## Cs2PtTe2 [#71]
optB86b-vdW results
ΔH_f: -0.86 eV per atom

## Y2Mn3S6 [#12]
r2SCAN results
ΔH_f: -1.64 eV per atom

## HfIrGe [P-62m]
PBEsol results
ΔH_f: -0.86 eV per atom

## CsVO2 [#122]
r2SCAN+rVV10 results
ΔH_f: -2.25 eV per atom

## CuMn2Ge2O6(OH)4 [#14]
PBE0 results
ΔH_f: -1.42 eV per atom

## MnP-type VS
PBE results
ΔH_f: -0.91 eV per atom
observed: VS (phase not stated): formation enthalpy = -45 kcal/mol (298 K)

## Cs2AgF4 [Cmce]
r2SCAN results
ΔH_f: -2.32 eV per atom

## Li3RhCd3Ge [Pmm2]
r2SCAN results
ΔH_f: -0.31 eV per atom

## Mg2Cd3Te5 [#160]
r2SCAN results
ΔH_f: -0.76 eV per atom

## RbNa2AuO2 [Pnnm]
r2SCANh results
ΔH_f: -1.18 eV per atom

## Ti(PO4)Cl [#129]
r2SCAN+rVV10 results
ΔH_f: -2.65 eV per atom

## NaCu3Te2 [#166]
HSE06 results
ΔH_f: -0.40 eV per atom